Computed values

With DFT (PBEsol), we obtain for a neutral In vacancy in LaRhIn (P31m) (27-atom cell, from the pure elements) a formation energy of 2.00 eV.